Within DFT (r2SCAN), Sb on the Si site at the (112)[1-10] symmetric tilt grain boundary in C11b WSi₂ (one solute atom per 0.82 nm²) (remark: not checked against measurements; the solute relaxes over 1 Å off that site) is found to have a lowest segregation energy, referenced to a substitutional site in bulk WSi₂ (negative values favour segregation) of -1.06 eV.